Calculated properties

DFT-r2SCAN predicts that BaYIO6 (P312, No. 149) has a minimum iodine–oxygen bond distance d_min of 1.89 Å, a minimum yttrium–oxygen bond distance d_min of 2.26 Å and a minimum barium–oxygen bond distance d_min of 2.72 Å.
r2SCAN+rVV10 gives Sn6Te5S (C2/m, No. 12) a normalized first moment of the occupied Te 5p projected density of states about EF of -3.42 eV, an occupation n_3p per S atom of 4.6 and a normalized first moment of the occupied S 3p projected density of states about EF of -3.82 eV.
r2SCAN+rVV10 gives ordered HgTe0.8S0.2 (R3m, No. 160) a real part of the dielectric function at 633 nm of 12 and an imaginary part of the dielectric constant at a wavelength of 633 nm of 10.
r2SCAN+rVV10 gives C6H18N2O6P2 (P21/c, No. 14) an occupation n_2p per O atom of 5.0, a centroid of the occupied O 2p PDOS (E_VBM = 0) of -2.19 eV, an occupation n_2p per N atom of 3.2 and a centroid of the occupied N 2p PDOS (E_VBM = 0) of -6.30 eV.